compound & system & theory & remark & stable charge state at the a-HfO$_{2}$ VBM [e] & stable charge state at the CBM of amorphous HfO$_{2}$ [e] \\
\hline
regular Hf atom (as a self-trapping site) near the interface of amorphous HfO2 on amorphous SiO2 & 1.7 Å into the amorphous HfO2 from interface 1, at a site bonded to 6 O & TASK & one site in one model; shallow levels aren't counted & 0.00 & -2 \\
interstitial H atom in the vicinity of the a-HfO$_{2}$/a-Al$_{2}$O$_{3}$ interface & 0.8 Å into the amorphous Al2O3 from interface 2, bonded to 1 O at charge +1, bonded to 2 Hf at charge -1 & HSE & one site in one model; shallow levels aren't counted; its depth differs with its charge & 1 & -1 \\